- TcW in P4_2/mmc, (112) facet: r2SCAN work function 4.58 eV
- Ge4Pd3RhSr2 in P-4m2: r2SCAN volume 19.6 Å³ per atom
- Ba6Ni5O15 in R32, temperature: 300: Boltzmann equation in r²SCAN+U (remark: without scattering by spins) mean lattice thermal conductivity in r2SCAN+U at 300 K 2.12 W/(m K), lattice thermal conductivity in its worst direction at 300 K by the Boltzmann equation in r2SCAN+U 1.90 W/(m K), ratio of the best direction's lattice thermal conductivity to the worst's at 300 K by the Boltzmann equation in r2SCAN+U 1.34
- BBeGaO4 in R3: r²SCAN, at 300 K with vibrations volume at 300 K with vibrations by r2SCAN 9.01 Å³ per atom
- TaO2 in I41/amd: r2SCAN net magnetic moment 0.00 μB per atom
- MoRe2Ta in Fm-3m: r2SCAN formation energy -0.18 eV per atom
- GdN3W in Pna2_1: HSE06 theoretical band gap 2.01 eV
- N3Ti3Zr in R3m: r2SCAN volume 11.5 Å³ per atom
- Si15C16P in I-43m: r2SCAN volume 10.2 Å³ per atom
- Al2YZn10 in Fmmm: r2SCAN coherence length without defects in r2SCAN 4150 nm, London penetration depth without defects in r2SCAN 45 nm, product of λ and the phonons' mean square energy in r2SCAN 115 meV², logarithmic mean energy of the phonons that couple in r2SCAN 12.1 meV
- O4SiV2 in Fd-3m, (311) facet: r²SCAN+U surface energy 1.91 J/m²
- Ba11FH24KO3Ru4 in P4/m: r2SCAN formation energy -1.02 eV per atom
- BeCu2GeTe4 in I-4: strained cells' levels (r²SCAN, without spin-orbit coupling) electrons' deformation potential 3.9 eV
- O6Ta3Ti in R-3: r²SCAN+U density 8.75 g/cm³, energy above competing phases 10 meV/atom
- CaAl2 in P6/mmm: r²SCAN+rVV10 net magnetic moment 0.00 μB per atom
- HfTi4W3 in R-3m: r2SCAN volume 17.0 Å³ per atom